formula, system, theory, remark, weakening of adsorption relative to the clean surface (positive if weaker) [eV]
Ni(CH2CHCH2)Cp adsorbed on Ni-terminated δ-Ni2Si(100) (axes b < a < c) precovered with 5.7 CH3 per nm², 1.05 nm² cell, optB88-vdW//rev-vdW-DF2, the same calculation in rev-vdW-DF2 missed its lab check on clean surfaces; it binds differently on the clean surface, 2.23
MoO₂I₂ adsorbed on CH₃-precovered Mo(110) with 7.1 CH₃ per nm², 1.12 nm² cell, optB88-vdW//rev-vdW-DF2, the same calculation in rev-vdW-DF2 missed its lab check on clean surfaces; it may split as it lands, 2.91
SiH₃SiH₂* on C₆H₆-precovered Si-terminated t-MoSi₂(112) (1.8 C₆H₆ per nm²), 1.65 nm² cell, optB88-vdW//rev-vdW-DF2, the same calculation in rev-vdW-DF2 missed its lab check on clean surfaces; the clean surface's cell may differ in width, 0.10
BH2 adsorbed on Ru(10-15) precovered with 1.8 acac per nm², "1.69 nm² cell, acac: acetylacetonate", r2SCAN+rVV10//rev-vdW-DF2, the same calculation in rev-vdW-DF2 missed its lab check on clean surfaces; the clean surface's cell may differ in width, -0.41
SiH₃ on Si-terminated CoSi₂(111) pre-covered with 3.4 EtCp nm⁻², 1.49 nm² cell, RPBE//rev-vdW-DF2, the same calculation in rev-vdW-DF2 missed its lab check on clean surfaces; the surface itself rearranges; the layer has a lower arrangement that the search missed; the clean surface's cell may differ in width, -0.51
HI(ads) on Rh(111) with an initial EtCp coverage of 1.9 per nm², 1.57 nm² cell, optB88-vdW//rev-vdW-DF2, the same calculation in rev-vdW-DF2 missed its lab check on clean surfaces; an adsorbed state may be short-lived; the clean surface was searched harder than the layer; the clean surface's cell may differ in width, 0.20
"MoI₄/Mo₃Si(110) (Si termination, CH₃ precoverage 7.4 nm⁻²)", 1.35 nm² cell, rev-vdW-DF2, this method missed its lab check on clean surfaces; it may split as it lands; the layer has a lower arrangement that the search missed; it binds differently on the clean surface, 3.54
"TiCl₄/Al₃Ti(110) (Al termination, C₂H₅ precoverage 5.7 nm⁻²)", 1.4 nm² cell, RPBE//rev-vdW-DF2, the same calculation in rev-vdW-DF2 missed its lab check on clean surfaces; it binds differently on the clean surface, 1.34